Calculated properties

Formula & System & Theory & Remark & W 4f7/2 core-level binding energy relative to E_F (calibrated against one experimental peak) [eV] & W 4f7/2 relative binding energy (substrate line set to zero) [eV] \\
\hline
uncovered (110) face of tungsten & surface W atom (bonded to 10 W, and to N of the adsorbate; level with the adsorbate-free surface's top heavy atom) beside reacted N2O (split into N2 (on W) and O (on W)), adsorbed at a surface density of 0.88 × 10¹⁴ per cm² & PBEsol ΔSCF on r2SCAN+rVV10 geometries & its lab check passed, but had no case like this; other products may be lower & 31.44 & 0.05 \\